Task: estimate the transition-state theory on r2SCAN+rVV10 result for a single sodium atom supported on bare m-ZrO2(-111) (remark: this method missed its lab check on barriers).
Answer: rate per path of hopping in the easiest direction (25 °C) 13000 s⁻¹, rate per path of hopping in the easiest direction (100 °C) 680000 s⁻¹, rate per path of hopping in the easiest direction (250 °C) 6.2e+07 s⁻¹ and rate per path of hopping in the easiest direction (400 °C) 7.5e+08 s⁻¹

Q: What does HSE06 on r2SCAN geometries give for an O atom (bonded to 1 In and 2 Ga; to 2 In and 2 Ga without the defect; 3.36 Å from the defect) at an O vacancy (charge +2; the missing O was bonded to 2 In and 2 Ga; nearest metals Ga at 2.2 Å, In at 2.4 Å, In at 2.5 Å, Ga at 3.0 Å and Ga at 3.3 Å) in amorphous In-Ga-Zn oxide (In:Ga:Zn = 2:3:1) (remark: such values missed their lab check; a learned potential made the glass)?
A: The quadrupole coupling C_Q of ¹⁷O is -2.77 MHz.

Q: What does r2SCAN give for a silicon–bismuth defect pair (Si_i–Bi_Si) in c-silicon (M_tot = 0 μ_B at q = +1, M_tot = 1 μ_B at q = 0, metastable state at q = 0) (remark: from an extrapolated curve; such barriers missed their lab check, and real ones can be far lower)?
A: The classical capture barrier from the configuration-coordinate curves (electron capture at charge +1) is 0.01 eV, the Marcus capture barrier (electron capture at charge +1) is 0.00 eV, the classical capture barrier from the configuration-coordinate curves (hole capture at charge 0) is 0.60 eV and the Marcus capture barrier (hole capture at charge 0) is 0.70 eV.

Q: What does a mean-field microkinetic model on optB88-vdW//rev-vdW-DF2 (worse than guessing on published processes) give for W thermal ALD on W(110) with WBr5 as the precursor and H2 as the co-reactant (doses: 10 Pa for 2 s then 100 Pa for 10 s, with 5 s purges) (remark: this model missed its lab check; depends on steps whose barriers are unknown; no growth of W; that may be false, as this functional puts deposition too far uphill; the outcome rests on a by-product's vapour pressure, which is very unsure)?
A: The net W growth per cycle (200 °C) is 0.00 atoms/nm².

Task: estimate the r2SCAN+rVV10 result for the reaction O-In(acac)2* + H2O → O-In(OH)(acac)* + Hacac (co-reactant's ligand exchange; following O-H* + In(acac)3 → O-In(acac)2* + Hacac; the grafted In is bonded to one O and one OH of the surface) on hydroxylated wurtzite ZnO(0001) with 5.6 bridging OH/nm² (lateral cell area of 1.08 nm²) (remark: the polar slab has an unscreened field).
Answer: length of the new In-O bond in the product 2.13 Å and length of the new H-O bond in the product 0.96 Å

Q: What does PBEsol on rescaled r2SCAN geometries give for a suspended (110)-oriented film, 0.62 nm in thickness, of cobalt monosilicide (CoSi) (space group No. 198) (N = 12 layers, Si-terminated both sides, cleaved 0.58 Å above the next mixed Co/Si layer, O coverage 3.7 nm⁻² (ordered, top face only)) (remark: functionals differ widely on its moments)?
A: The density of states at the Fermi level (per atom of the conductor) is 0.742 states/(eV atom).

Task: estimate the r2SCAN + T-matrix and Boltzmann transport result for substitutional iron on the silicon site in 4H-silicon carbide (4H, Si(h) site, charge state +2, 2 unpaired electrons, free-carrier scattering neglected, defect concentration 1×10²⁰ cm⁻³, directionally averaged) (remark: this method missed its lab check on dopants that give free carriers; the defect's scattering is probably a little low; leaves out scattering by the defect's spin or reorientation).
Answer: lattice thermal conductivity at 300 K (with only the defect's force-constant change) 308 W/(m K)

Task: estimate the DD-r2SCAN result for a vacancy–oxygen defect pair (V_As–O_As) in zinc-blende gallium arsenide (space group No. 216) (M_tot = 1 μ_B at q = +1, M_tot = 0 μ_B at q = 0, metastable state at q = +1) (remark: one charge is never the lowest (negative U); from an extrapolated curve; such values missed their lab check).
Answer: relaxation energy (charge +1, from the geometry of charge 0) 0.45 eV

Task: estimate the r2SCAN result for a Ga atom (bonded to 4 O; to 5 O without the defect; 2.31 Å from the defect) at an O vacancy with two H 4.2 and 7.2 Å away (charge +2; as one H on metal and a hydroxyl; the missing O was bonded to 3 Ga; the metals nearest to the vacant site are Ga at 1.9 Å, Ga at 2.2 Å, Ga at 2.3 Å, Ga at 3.0 Å and Ga at 3.0 Å) in a-InGaO (In:Ga = 1:5) (remark: such values missed their lab check; a learned potential made the glass).
Answer: quadrupole coupling C_Q of ⁷¹Ga 30.4 MHz and field-gradient asymmetry η 0.40

Task: estimate the LDA result for m-phase Hf0.5Zr0.5O2 (P21/c) containing silicon at 3.12% and cerium at 3.12% of all cations (fully relaxed, single Hf15Zr15SiCeO64 SQS) (remark: not checked against measurements).
Answer: mean optical permittivity 5.14

Q: What does r2SCAN give for an In atom (bonded to 5 O and 1 H; to 5 O without the defect; 2.12 Å from the defect) at interstitial H (charge -1; as H on metal; nearest metals In at 1.8 Å, In at 2.1 Å, In at 3.1 Å, Ga at 3.3 Å and Ga at 3.3 Å) in a-InGaO (In:Ga = 1:1) (remark: such values missed their lab check, which had only other elements; a learned potential made the glass; usually not the lowest form at this charge; includes a lasting rearrangement of the glass)?
A: The quadrupole coupling C_Q of ¹¹⁵In is -246 MHz and the field-gradient asymmetry η is 0.89.

Task: estimate the RPBE on r2SCAN geometries result for rhenium diffusion via vacancies in copper dialuminide (CuAl2) (space group No. 140) (substitutional on the Al site, paired with an Al vacancy, chemical potentials limited by the elemental phases or spontaneous vacancy formation, competing compounds neglected) (remark: the same calculation in r2SCAN missed its lab check; diffusion in real samples may be far faster).
Answer: activation energy of diffusion with equilibrium vacancies (Cu-rich) 2.03 eV and activation energy of diffusion with equilibrium vacancies (Al-rich) 2.26 eV

Q: What does rev-vdW-DF2 give for the band of the Al-O stretch of OH bonded to Al (mixed with the Al-O stretch of O bonded to Al, Ga and Zn; the higher in wavenumber of 2 such; one mode per cell) at the reacting site after the step O-AlMe(OiPr)* + H2O → O-Al(OH)(OiPr)* + CH4 (earlier: AlMe2(OiPr) monomer binds at O-H and loses Me as CH4) on a-InGaZnO4 surface at a coverage of 6.9 OH/nm² (A_cell = 1.2 nm²) (remark: one small patch, and a learned potential made the glass; the product may have lower forms)?
A: The mean length of the stretching bonds is 1.718 Å.

Task: estimate the r2SCAN+rVV10 result for a parallel bilayer of H-WTe2 on ZrS2 in AbC CaC stacking (sites lettered from the bottom, anions in capitals, strained to a common lattice) (remark: not checked against measurements; rough, as the gap is nearly or fully closed).
Answer: energy relative to AbC AbA stacking 81.31 meV per unit cell, interlayer spacing between the facing atomic planes 3.847 Å and electrostatic potential step (vacuum above minus below) 454.0 mV

Q: What does r2SCAN + a Boltzmann size-effect model give for LiRh3 (space group No. 44) ((010) single crystal, in-plane transport perpendicular to [100], fully diffuse surface scattering (p = 0)) (remark: not checked against measurements; its bulk resistivity comes from a calculation that missed its lab check)?
A: The thin-film resistivity at 295 K (5 nm thick) is 16.0 μΩ cm, the thin-film resistivity at 295 K (10 nm thick) is 14.1 μΩ cm and the thin-film resistivity at 295 K (20 nm thick) is 13.1 μΩ cm.

Task: estimate the r2SCAN result for TaIr (space group No. 51) (remark: not checked against measurements; the lattice has imaginary phonons at 295 K in one or more functionals).
Answer: ballistic conductance per area (across the (001) plane) 0.721 ×10¹⁵ S/m², ballistic conductance per area (across the (100) plane) 0.644 ×10¹⁵ S/m², ballistic conductance per area (across the (010) plane) 0.954 ×10¹⁵ S/m², ballistic conductance per area (across the (110) plane) 0.956 ×10¹⁵ S/m², ballistic conductance per area (across the (101) plane) 0.725 ×10¹⁵ S/m² and ballistic conductance per area (across the (011) plane) 0.959 ×10¹⁵ S/m²

Task: estimate the r2SCAN result for B at the coincidence interface of Rh(111) with Ti(0001) (most stable site, one solute atom per 1.00 nm², matched at 16:13 surface cells, rotated by 13.9°, Ti strained by 1.6% and 1.6%) (remark: an idealized interface, with no sites tried inside the Ti; a lower structure may exist).
Answer: shortest B-Rh distance from the solute 2.01 Å, Bader charge of the B solute 0.25 e, Hirshfeld magnetic moment of the B solute 0.00 μB and Voronoi volume of the B solute 8.6 Å³

Task: estimate the RPBE result for a single W adatom on Al(111) under 3% of biaxial tension (remark: not checked against measurements; functionals disagree on its spin).
Answer: hopping diffusion barrier in the easiest direction 0.683 eV and barrier for exchange with a surface atom 0.230 eV

Q: What does ωB97X-D3(BJ) give for gaseous Co(acac)(C2H4)⁻ (doublet, anion of: (acetylacetonato)(ethylene)cobalt)?
A: The shortest Co-O distance (center to ligand) is 2.031 Å, the longest Co-O distance (center to ligand) is 2.037 Å, the shortest Co-C distance (center to ligand) is 1.924 Å, the longest Co-C distance (center to ligand) is 1.941 Å, the smallest C2H4-Co-O angle is 133 degrees and the largest C2H4-Co-O angle is 138 degrees.

Q: What does HSE06 on r2SCAN geometries give for an H atom (neighbours Ga at 1.62 Å (which has 3 O), In at 2.13 Å (3 O); nearest O at 2.74 and 2.82 Å) at an O vacancy holding one H (charge 0; as H on metal; the missing O was bonded to 1 In, 1 Ga and 1 Zn; nearest metals Ga at 2.0 Å, In at 2.1 Å, Zn at 2.5 Å, Zn at 3.3 Å and Zn at 3.7 Å) in non-crystalline In–Ga–Zn oxide with [In]:[Ga]:[Zn] = 5:1:6 (remark: not checked against measurements; a learned potential made the glass; it may ionize in a larger cell; this form is never the stable one in HSE06)?
A: The isotropic ¹H hyperfine coupling is 91 MHz, the principal ¹H hyperfine value (smallest in size) is 86.0 MHz, the principal ¹H hyperfine value (middle in size) is 89.0 MHz and the principal ¹H hyperfine value (largest in size) is 98.0 MHz.

Task: estimate the transition-state theory on PBEsol result for a single W adatom on a coherently strained Cu bilayer on a substrate of Ru(0001) (remark: not checked against measurements; the adatom is metastable, as it's lower once it enters or rearranges the surface; it's partly embedded in the top layer; functionals disagree on its spin; the added element's arrangement is assumed; the prefactor is assumed, and may be tenfold off).
Answer: rate per path of exchange with a surface atom (25 °C) 2.9e+10 s⁻¹, rate per path of exchange with a surface atom (100 °C) 1.1e+11 s⁻¹ and rate per path of exchange with a surface atom (250 °C) 5.1e+11 s⁻¹

Task: estimate the rev-vdW-DF2 result for the band of the Si-N stretch of NH2 bonded to Hf and Si (3 modes per cell) at the reacting site after the step N-H* + HfI4 → N-HfI3* + HI on β-phase Si3N4 (0001) surface with areal densities of 6.0 NH2/nm² and 6.0 NH/nm² (A_cell = 1.5 nm²) (remark: the product may have lower forms).
Answer: mean length of the stretching bonds 1.769 Å

Task: estimate the PBEsol on HSE06 geometries result for Ca on Ga's site next to In on Ga's site in wurtzite GaN (space group P63mc) (charge 0, spin 1/2, about C1 symmetry, nucleus: N with 4 Ga at 1.92 to 1.96 Å, 2.88 Å from the atom with the most spin).
Answer: isotropic ¹⁴N hyperfine coupling a 2.02 MHz, axial ¹⁴N hyperfine coupling b (A∥ = a + 2b) 3.15 MHz, quadrupole coupling eQVzz/h of ¹⁴N 0.25 MHz and net spin on the atom (in its Voronoi cell) 0.059 electrons

Q: What does binary-encounter-Bethe (BEB) theory on G0W0 levels//ωB97X-D3(BJ) give for gaseous AlMe2(CH2Ph) (name: (benzyl)dimethylaluminium) (remark: not checked against measurements)?
A: The total electron-impact ionization cross section at 10 eV is 0.522 Å², the total electron-impact ionization cross section at 12 eV is 1.77 Å², the total electron-impact ionization cross section at 15 eV is 4.88 Å², the total electron-impact ionization cross section at 20 eV is 11.1 Å², the total electron-impact ionization cross section at 30 eV is 19.7 Å² and the total electron-impact ionization cross section at 50 eV is 26.1 Å².

Q: What does G0W0@ωB97X-D3(BJ)//ωB97X-D3(BJ) give for gaseous Si(OMe)3(dmae) (name: (2-dimethylaminoethoxy)trimethoxysilane) (remark: not checked against measurements)?
A: The binding energy of occupied level 27 (counted from the highest, with levels of like energy grouped) is 31.7 eV.

Q: What does r2SCAN+rVV10 give for a loss peak (mostly the O-H stretch of OH bonded to B) in the infrared difference spectrum (after less before, reacting groups only, field normal to the surface, 20 cm-1 line width) of the step B-O-H* + HfCl4 → B-O-HfCl3* + HCl (earlier: BCl3 binds at O-H and loses Cl as HCl, then H2O replaces the grafted group's Cl with OH, releasing HCl (twice)) on (101) surface of α-cristobalite SiO2 with 4.9 Q³ silanols/nm² (A_cell = 1.6 nm²) (remark: not checked against measurements; the product may have lower forms)?
A: The infrared intensity lost (per cell, as that of one line of the same height) is 36 km/mol.

Q: What does r2SCAN give for interstitial Co in Si-rich a-SiN:H (13 at.% H) (net charge +3, mean of per-cell minimum-energy sites) (remark: the glass is a bond-switching model; charge or spin leaves the guest in some cells; an electronic state is unsure)?
A: The net spin moment is 1 μB.

Q: What does PBEsol at r2SCAN's lattice give for a hydrogen–hafnium defect pair (H_i–Hf_Al) in theta-alumina (charge state -1, Cs symmetry)?
A: The mean distance from H to 2 Al neighbours (for the defect's H, 100-site cell, one k-point) is 1.775 Å.

Task: estimate the harmonic transition-state theory on r2SCAN+rVV10//rev-vdW-DF2 result for SiHCl3* dissociation to SiHCl2* + Cl* on the Ni/Si termination of NiSi(111), Cl-precovered at 6.9 nm⁻² (lateral cell area: 1.16 nm²) (remark: the same calculation in rev-vdW-DF2 missed its lab check on clean surfaces' barriers; the layer rearranges into a higher form than its reference, and a lower one may exist).
Answer: log10 of the forward rate constant in s⁻¹ (200 °C) -10.7, log10 of the forward rate constant in s⁻¹ (300 °C) -6.8, log10 of the forward rate constant in s⁻¹ (400 °C) -4.1, log10 of the backward rate constant in s⁻¹ (300 °C, per site at unit coverages) -4.1 and log10 of the reaction probability per collision from the gas (300 °C, if the layer doesn't block it) -19.6

Q: What does rev-vdW-DF2 give for Al_2 supported on non-terminated Ge(100) with a p(2×2) buckled-dimer structure (minimum-energy configuration found, non-reacted with the surface) (remark: the same calculation in r2SCAN+rVV10 missed its lab check; may include a change of the surface itself; the intact adatom is only metastable)?
A: The binding energy per atom against isolated adatoms (positive if bound) is 0.63 eV and the energy to detach one atom as an isolated adatom is 1.26 eV.

Task: estimate the r2SCAN result for a strontium–magnesium defect pair (Sr_La–Mg_Al) in rhombohedral perovskite lanthanum aluminate (net charge 0 e) (remark: such values missed their lab check).
Answer: initial-state O 1s binding-energy shift from the perfect crystal (one atom 3.2 Å from the defect's centre, the lower in value of 2 sorts there) -0.47 eV, initial-state O 1s binding-energy shift from the perfect crystal (one atom 3.2 Å from the defect's centre, the higher in value of 2 sorts there) -0.19 eV, initial-state O 1s binding-energy shift from the perfect crystal (one atom 3.3 Å from the defect's centre, the lower in value of 2 sorts there) -0.32 eV, initial-state O 1s binding-energy shift from the perfect crystal (mean over 2 atoms 3.3 Å from the defect's centre, the higher in value of 2 sorts there) -0.12 eV, initial-state O 1s binding-energy shift from the perfect crystal (one atom 3.4 Å from the defect's centre) 3.27 eV and initial-state O 1s binding-energy shift from the perfect crystal (one atom 4.1 Å from the defect's centre) -0.21 eV

Q: What does DD-r2SCAN give for a fluorine–fluorine defect pair (F_O–F_O) in alpha-quartz germanium dioxide (ground-state configuration in each charge state) (remark: the pair may not be bound; its two charges lie on unlike sites or axes; not checked against measurements)?
A: The transition level above valence band (0/-2) is 6.76 eV, the pressure coefficient of the transition level's height above the valence band (0/-2) is -20 meV/GPa and the pressure coefficient of the transition level's depth below the conduction band (0/-2) is 68 meV/GPa.